First-principles data

titanium dioxide [#194]
functional: DFT-PBEsol
formation energy: -3.05 eV/atom
experiment: TiO2 (rutile, P42/mnm): formation enthalpy = -932 kJ/mol, or -3.22 eV/atom (298 K)

GaB<sub>5</sub>N<sub>5</sub>P [#156], neutral vacancy on the N sublattice (site 1 of 5), 48-atom cell, from the pure elements
functional: SevenNet-0 (machine-learned potential)
formation energy: 2.39 eV

(11-20)-oriented In<sub>2</sub>GaAs<sub>3</sub> surface [#156], 10.7 Å film
functional: MACE-MPA-0 (machine-learned potential)
surface energy: 0.47 J/m2

InAl<sub>2</sub>N<sub>3</sub> [#156], Cd replacing Al (site 2 of 4), 1 in 12
functional: AM05
net spin moment of the cell: 0.932 μB
largest spin moment on one atom: 0.283 μB

Sr<sub>2</sub>TiSnO<sub>6</sub> [#87]
functional: DFT-PBEsol
static dielectric constant: 30.8

(001)-oriented MoCrSi<sub>2</sub> surface [#4], 4.7 Å film
functional: DFT (LDA)
remark: doubtful: it includes the strain energy of another functional's geometry
surface energy: 2.53 J/m2

SnHfGeSiO<sub>8</sub> [#6]
functional: MACE-MPA-0+D3(BJ) (machine-learned potential)
volume: 10.5 Å³/atom

(110)-oriented B1 yttrium nitride surface, 5.1 Å film
functional: DFT-PBEsol
work function: 2.84 eV